Computed values

We ran HSE06 on Pt on Zr's site in monoclinic ZrO2 [P21/c] (net spin 1 μB at charge -3 and 0 μB at charge -4, in a metastable form at charge -4) (remark: one charge is never the lowest (negative U); it has rearranged away from the named sites; the host also self-traps holes; such energies were too low in their lab check) and found that its vertical photoluminescence energy for hole capture at charge -4 is 3.09 eV.